First-principles data

When Hf3Rh2PdAl3 [P-62m] is calculated with PET-OMat-S (machine-learned potential), the energy of formation is -0.82 eV/atom.
We ran TPSS on Al3B5N5As3 [P3m1] (remark: doubtful: it includes the strain energy of another functional's geometry) and found that its energy of formation is -0.28 eV/atom.